Task: estimate the r²SCAN+rVV10 result for tetragonal Cl6RuTl2 (space group I4/mmm).
Answer: magnetization M 0.00 μ_B/atom

Task: estimate the PBE result for KGaSe2 (space group I-42d).
Answer: D_calc 3.66 g/cm3, E_compound − E_competing phases 6 meV atom⁻¹ and crystal binding energy relative to isolated atoms 3.11 eV atom⁻¹